PdTa₃S₆ in P6₃/mcm by r²SCAN → V_zz(S) 4.87 ×10²¹ V/m², sulfur electric field gradient (EFG) asymmetry parameter 0.48, abs(C_Q) for S 8.18 MHz, frequency of the uppermost S NQR line 4.24 MHz